compound; case; functional; remark; Bader charge on the attacked Mg atom [e]; q_Bader(leaving O) [e]; net Bader charge on the reacting molecule's N [e]; AIM charge on the hydrogen atom being transferred [e]
MgSiO₃ with an amorphous structure; reaction Mg-O + NH3 → Mg-NH2 + H-O of one molecule with one Mg-O bond, at one 1.88 Å bond picked for a low product, with the attacked Mg bonded to 4 O, and the leaving O to 1 Si and 2 Mg at angles of 118° and 119° to the bond, in the product; r²SCAN+rVV10; "a learned potential made the glass; other bonds change too; the attacked bond doesn't fully break"; 1.70; -1.51; -1.51; 0.67